[r2SCAN+D3(BJ)] wurtzite CdS [P63mc], Ca substituting for Cd, 1 in 18: substitution energy = -2.63 eV
[HSE06] Zr₂Ta₂WC₅ [C2/m], Ti at the Zr position (TiZr), 1 in 6: substitution energy = 0.14 eV
[HSE03] B20 NiSi [P213], Al substituting for Si, 1 in 16 (remark: doubtful: the average over energy may be far from the value at the Fermi level itself, and can even change the other way): density of states within about 0.4 eV of the Fermi level = 0.250 states/eV per atom
[r²SCAN] Li₂MnTeO₆ [C2], (100) surface plane, 4.7 Å film: largest spin moment on one atom = 2.374 μB
[r²SCAN] Sr₈Ca [I4/mmm], (101) surface plane, 10.6 Å film: surface energy = 0.44 J/m²
[HSE06] Ge₆SnSe₈ [R3̄]: calculated band gap = 0.88 eV
[WC] Sc₄TiN₄ [I4/m] (remark: doubtful: it includes the strain energy of another functional's geometry): formation energy = -2.07 eV per atom
[HSE06] HfZr₄C₄N [I4/mmm], (110) surface plane, 4.6 Å film (remark: doubtful: it includes the strain energy of another functional's geometry): surface energy = 1.80 J/m²
[HSE12s] Ca₄Zn₃Sn [R3̄m], Au at the Zn position (AuZn) (8-fold site), 1 in 12: density of states within about 0.4 eV of the Fermi level = 0.525 states/eV per atom
[GGA-PBEsol] Ge₄C [C2/m], (110) surface plane, 3.6 Å film: work function = 4.62 eV
[TM] Ta₂NbAl₂ [P4/mbm] (remark: doubtful: it includes the strain energy of another functional's geometry): formation energy = -0.23 eV per atom
[r2SCAN+SOC] YScAgCu [P4mm], Cd at the Cu position (CdCu), 1 in 8: density of states within about 0.4 eV of the Fermi level = 0.730 states/eV per atom
[OFR2] TaMn₃Ni₁₂ [P4/mmm]: density of states within about 0.4 eV of the Fermi level = 0.778 states/eV per atom, spin polarisation near the Fermi level = 7.92 %, largest spin moment on one atom = 3.466 μB
[PBEsol+DMFT] MnAlSi [P4/nmm], In substituting for Al, 1 in 8: largest lasting moment of a d shell in the paramagnet = 1.901 μB, largest instantaneous moment of a d shell = 2.537 μB
[vdW-DF-cx] ScCu₂Al [Fm3̄m], neutral antisite Al on the Cu sublattice (AlCu), 32-atom cell, from the pure elements (remark: doubtful: it includes the strain energy of another functional's geometry): formation energy = 0.25 eV
[MS0] Ti₃Ir₂Ge₃ [P6̄2m] (remark: doubtful: the cell isn't fully relaxed): density of states within about 0.4 eV of the Fermi level = 0.569 states/eV per atom
[N12] La₂ZnVO₆ [R3̄], neutral antisite vanadium on the La sublattice, 30-atom cell, from the pure elements (remark: doubtful: it includes the strain energy of another functional's geometry): formation energy = 5.07 eV
[vdW-DF-cx+U] Y₃CoAlS₇ [P6₃]: largest spin moment on one atom = 2.360 μB
[HSE06] RuRh₅Al₆ [Immm]: density of states within about 0.4 eV of the Fermi level = 0.115 states/eV per atom
[PET-OMat-S (machine-learned potential)] Ti₄TaNb₃C₈ [C2/m], neutral antisite Nb on the Ti sublattice (NbTi) (site 2 of 2), 48-atom cell, from the pure elements: formation energy = 0.82 eV
[PET-OMAD-S (machine-learned potential)] AuCu₄Sn [F4̄3m], Si at the Sn position (SiSn), 1 in 4: substitution energy = 0.45 eV
[HSE06] V₂Si₂O₇ [Fd3̄m], F at the O position (F_O) (next to 4 V), 1 in 28: net spin moment of the cell = 17 μB, largest spin moment on one atom = 1.849 μB
[optPBE-vdW] HoSI [Pmmn], 2D form, 1 layer: magnetic moment = 1.33 μB per atom
[PET-OMat-S (machine-learned potential)] Al₂BPAs₂ [P3m1]: volume = 19.5 Å³ per atom
[HSE06] NaYSSe [R3m], (112̄0) surface plane, 6.0 Å film: electron affinity = 2.56 eV
[PET-OMat-S (machine-learned potential)] TaVFe [Imma]: shear modulus (Hill average) = 75.73 GPa, Young's modulus (Hill average) = 201.3 GPa, Poisson's ratio (Hill average) = 0.329, longitudinal speed of sound in a polycrystal = 5.098 km/s, transverse speed of sound in a polycrystal = 2.575 km/s, elastic Debye temperature = 357.1 K
[r²SCAN] TaSnSe₂ [P6₃/mmc], (112̄0) surface plane, 6.8 Å film (remark: doubtful): work function = 4.36 eV
[optB88-vdW] BaInP [Pnma], (100) surface plane, 7.6 Å film (remark: doubtful): density of states within about 0.2 eV of the Fermi level = 0.332 states/eV per atom
[HSE06] Cu₄C₄N₄SeS₃ [Cm]: formation energy = 0.12 eV per atom
[HSE06] Te₂As₂Se, 2D form: calculated widest gap near the Fermi level = 1.218 eV, calculated gap between filled and empty levels = 1.218 eV
[HSE06] Pd₂Au₄In₃ [C2/c], (001) surface plane, 7.6 Å film: calculated band gap = 0.00 eV
[r²SCAN] FrRbO₄ [C2/m], (010) surface plane, 4.3 Å film: mean distance to the nearest neighbour = 1.847 Å, distance between the film's outermost nuclei = 2.422 Å, shortest distance between two atoms = 1.330 Å